Calculated properties

DFT (r2SCAN) predicts that RuIr₃O₈ (No. 71) (biaxially strained by -3% in the (100) plane) (remark: doubtful) has a strain energy of 31.66 meV per atom.
SevenNet-0+D3(BJ) (machine-learned potential) predicts that Cs₂UO₂Cl₄ (No. 12) (biaxially strained by +0.75% in the (001) plane) has a strain energy of 0.227 meV per atom and a mean in-plane normal stress in the tension-positive convention of 0.159 GPa.
PET-OMat-S (machine-learned potential) predicts that CoPt2Ni9 (P-3m1) (-1% biaxial strain in the (0001) plane) has a strain energy of 3.130 meV per atom and a mean in-plane normal stress in the tension-positive convention of -4.363 GPa.
DFT (r2SCAN) gives CsPbBr₃ (No. 63) (-1% strain applied along the [100] axis) a strain energy of 0.287 meV per atom and a longitudinal stress in uniaxial tension (+) or compression (−) of -0.211 GPa.